Calculated properties

We ran B3LYP-D4/C-PCM with 12 explicit outer waters on aqueous [Cr(C6H5O7)(H2O)3] (octahedral, quartet, ligand bound by 1 alcohol O and 2 carboxyl O, protonated at carboxyl O; ligand, in any protonation state: citrate) and found that its mean bond length from Cr to the ligand's alcohol O is 1.931 Å, its ⟨r(Cr–O_carboxyl)⟩ is 1.964 Å, its average Cr–OH₂ bond length is 2.024 Å, its number of H-bonds donated to outer-shell waters is 6 and its count of accepted hydrogen bonds from outer-sphere water is 5.